crystal, symmetry, functional, photon energy at which the direct absorption coefficient reaches 1 μm⁻¹ [eV], computed optical absorption onset relative to E_g [eV], photon energy at which the direct absorption coefficient reaches 10 μm⁻¹ [eV], absorption coefficient at 589 nm from direct transitions [per μm], theoretical maximum power conversion efficiency of a 0.5 μm thick solar cell from direct absorption [%]
trigonal KBaYBr6, P-31c, r2SCAN+rVV10 shifted to the HSE06 gap, 5.64, 0.15, 5.70, 0.00, 0.0
orthorhombic POBr3, Pnma, r2SCAN+rVV10 shifted to the HSE06 gap, 4.68, 0.29, 5.09, 0.00, 0.0
orthorhombic LaCoB3O7, Cmme, r2SCAN+U shifted to the HSE06 gap, 4.97, 0.80, 6.06, 0.00, 0.0
monoclinic SrPbO2, P21/m, r2SCAN+rVV10 shifted to the HSE06 gap, 3.45, 0.27, 3.85, 0.00, 1.3
tetragonal HfTiSnO6, P42nm, r2SCAN shifted to the HSE06 gap, 4.47, 0.76, 4.92, 0.00, 0.0
NiCoGeO4, Imma, r2SCAN+U shifted to the HSE06 gap, 4.25, 0.97, 4.79, 0.00, 0.1
monoclinic NaBrO4·H2O, C2/c, r2SCAN shifted to the HSE06 gap, 6.14, 0.47, 6.93, 0.00, 0.0
monoclinic LiAlCl4, P21/c, r2SCAN shifted to the HSE06 gap, 7.23, 0.15, 7.93, 0.00, 0.0